Calculated properties

SrAl$_{2}$Sb$_{2}$ (space group R-3m) / DFT-HSE06 / calculated energy band gap 0.37 eV
Ta2V2CN3 (space group Pmm2) / DFT-PBEsol (remark: doubtful: the average over energy may be far from the value at the Fermi level itself, and can even change the other way) / density of states within about 0.2 eV of the Fermi energy 0.427 states/eV per atom
Pb$_{3}$MgSeTe$_{3}$ (space group Amm2) / PET-OMAD-S (machine-learned potential) (remark: without LO-TO splitting) / maximum zone-center phonon frequency (no LO-TO splitting) 180 cm^-1
wurtzite BeO (space group P63mc), +1% biaxial strain in the (10-10) plane / DFT-HSE06 / calculated lowest direct band-gap energy E$_{dir}$ 9.392 eV [measured: unstrained BeO (P63mc): band gap = 10.6 eV]
BaSrZnAl (space group R3m) / DFT (LDA) / calculated energy band gap 0.00 eV
AgBiF$_{4}$ (space group I4$_{1}$/amd), +2.4% biaxial strain in (001), no Poisson relaxation / DFT-HSE06 / calculated energy band gap 5.03 eV
Na$_{2}$MgPbSe$_{4}$ (space group I-4), under 1 GPa / PET-OMAD-S (machine-learned potential) (remark: doubtful: it relaxed to a cell whose proportions differ from the given one's by over 8%) / lowest optical-branch frequency at the BZ center (negative for an imaginary mode) 37.17 cm^-1
cuprite dicopper oxide, +3% biaxial strain in (110), no Poisson relaxation / DFT-r2SCAN / total energy per atom referenced to zero strain 17.39 meV/atom / average in-plane normal stress (+ tensile, − compressive) 6.838 GPa